Simulation summary

r²SCAN+rVV10 run on monoclinic Tl₂Mn₂TiTe₆ (#12) finished: electrons per atom (filled shells, Tl 6s) = 1.8, band centre from the Fermi level (filled shells, Tl 6s) = -5.26 eV, electrons per atom (filled shells, Tl 6p) = 1.2, electrons per atom (filled shells, Mn 3d) = 5.4, band centre from the Fermi level (filled shells, Mn 3d) = -3.44 eV, electrons per atom (filled shells, Ti 3d) = 2.7
r2SCAN run on Ca2MgTeO6 (C2/m) finished: electrons per atom (filled shells, Te 5s) = 0.6, band centre from the valence band top (filled shells, Te 5s) = -8.95 eV, electrons per atom (filled shells, Te 5p) = 1.2, band centre from the valence band top (filled shells, Te 5p) = -5.10 eV, electrons per atom (filled shells, O 2p) = 5.2, band centre from the valence band top (filled shells, O 2p) = -2.01 eV
r2SCAN run on TaMoCo4 (P-3m1) finished: electrons per atom (filled shells, Ta 5d) = 4.2, band centre from the Fermi level (filled shells, Ta 5d) = -2.48 eV, electrons per atom (filled shells, Mo 4d) = 5.4, band centre from the Fermi level (filled shells, Mo 4d) = -2.48 eV, electrons per atom (filled shells, Co 3d) = 7.7, band centre from the Fermi level (filled shells, Co 3d) = -2.86 eV
r2SCAN run on tetragonal HfVRh₄Zn₂ (#123) finished: electrons per atom (filled shells, Hf 5d) = 3.0, band centre from the Fermi level (filled shells, Hf 5d) = -3.43 eV, electrons per atom (filled shells, V 3d) = 3.8, band centre from the Fermi level (filled shells, V 3d) = -2.71 eV, electrons per atom (filled shells, Rh 4d) = 8.4, band centre from the Fermi level (filled shells, Rh 4d) = -3.14 eV
r²SCAN+rVV10 run on monoclinic C₄H₁₂CuN₁₀O₂ (#14) finished: electrons per atom (filled shells, Cu 3d) = 9.3, band centre from the valence band top (filled shells, Cu 3d) = -2.28 eV, electrons per atom (filled shells, C 2p) = 2.5, band centre from the valence band top (filled shells, C 2p) = -6.29 eV, electrons per atom (filled shells, O 2p) = 5.0, band centre from the valence band top (filled shells, O 2p) = -4.58 eV
r²SCAN+U run on tetragonal Ba₂TiO₃F (#129) finished: electrons per atom (filled shells, Ba 5p) = 5.8, band centre from the valence band top (filled shells, Ba 5p) = -13.70 eV, electrons per atom (filled shells, Ti 3d) = 2.2, band centre from the valence band top (filled shells, Ti 3d) = -3.34 eV, electrons per atom (filled shells, O 2p) = 5.1, band centre from the valence band top (filled shells, O 2p) = -4.40 eV
r²SCAN+rVV10 run on Rb2BrF (P4/nmm) finished: electrons per atom (filled shells, Rb 4p) = 6.0, band centre from the valence band top (filled shells, Rb 4p) = -8.31 eV, electrons per atom (filled shells, Br 4p) = 5.8, band centre from the valence band top (filled shells, Br 4p) = -0.21 eV, electrons per atom (filled shells, F 2p) = 5.9, band centre from the valence band top (filled shells, F 2p) = -0.95 eV
r2SCAN run on BaAgSn (P63/mmc) finished: electrons per atom (filled shells, Ba 5p) = 6.0, band centre from the Fermi level (filled shells, Ba 5p) = -13.61 eV, electrons per atom (filled shells, Ag 4d) = 9.8, band centre from the Fermi level (filled shells, Ag 4d) = -4.65 eV, electrons per atom (filled shells, Sn 5s) = 1.7, band centre from the Fermi level (filled shells, Sn 5s) = -6.87 eV